Simulation summary

| Crystal | Theory | Wavelength of the reflectance dip [nm] | Reflectivity at the dip wavelength [%] |
|---|---|---|---|
| SnMo₆Se₈ Chevrel phase | r2SCAN | 560 | 41 |